Calculated properties

HSE06 run on Au6AgIn3 (space group P2_1/m, no. 11) (remark: doubtful: it includes the strain energy of another functional's geometry) finished: energy of formation = -0.14 eV/atom
r2SCAN+D3(BJ)-ATM run on Rh2AgGa2 (space group P4/mbm, no. 127) finished: volume = 14.6 Å³/atom